Compound & Symmetry & System & Theory & Remark & Cell volume per atom [Å³ per atom] \\
\hline
Sn$_{3}$Ge$_{3}$SiC & Pm & - & DFT (PBEsol) & doubtful: this method may have relaxed the cell to another structure than the given one & 23.4 \\
Sc$_{3}$CuIn$_{2}$ & P4/mmm & - & r2SCAN meta-GGA & - & 20.6 \\
SrRhZn & Imma & - & r2SCAN meta-GGA & - & 19.6 \\
ordered ZrS$_{1.25}$Se$_{0.75}$ & Cm & - & rVV10 & - & 24.2 \\
Cu2InGaO4 & Pnnm & - & DFT (PBEsol) & - & 12.2 \\
Ga$_{3}$P$_{2}$Sb & I-4m2 & at 6 gigapascals & r2SCAN meta-GGA & - & 21.3 \\
LaZnSi & P4/nmm & - & DFT (PBEsol) & - & 22.0 \\
Zn3S2Se & I-4m2 & -1.5% biaxial strain in the (100) plane & BLYP+D3(BJ) & - & 20.6 \\
Sc$_{2}$WN$_{4}$ & Fddd & - & DFT (PBEsol) & - & 12.7 \\
MgZn$_{3}$S$_{2}$Te$_{2}$ & Amm2 & - & HISS & - & 24.7 \\
CsHSe & P2$_{1}$/m & - & BEEF-vdW & - & 37.0 \\
Ba$_{2}$Pd$_{3}$Ga & Pmm2 & - & BEEF-vdW & - & 27.6 \\
NbNi$_{2}$ & Immm & +3.6% biaxial strain parallel to (001) & r2SCAN meta-GGA & - & 13.4 \\
Ca$_{3}$Au$_{2}$ & P-3m1 & - & DFT (PBEsol) & - & 27.0 \\
CaZnGe & P6$_{3}$/mmc & - & GAM & doubtful: it relaxed to a cell whose proportions differ from the given one's by over 8% & 22.1 \\
LaYCuZn & F-43m & - & HSE06 hybrid DFT & - & 24.3 \\